First-principles data

Ti (P63/mmc), Bi substituting for Ti at the I2 intrinsic stacking fault on (0001)
functional: r²SCAN
remark: not checked against measurements
segregation energy (on the site nearest the fault plane, negative if bound): -0.570 eV

ZnO (P63mc), substitutional Br solute on the O site at the (0001) growth fault (I1), defect charge of +1
functional: PBEsol on r2SCAN geometries
remark: not checked against measurements
segregation energy (on the site nearest the fault plane, negative if bound, from the side of the polar fault on which the guest's energy is lower): 0.019 eV
segregation energy (on the lowest site near the fault, negative if bound, from the side of the polar fault on which the guest's energy is lower): -0.030 eV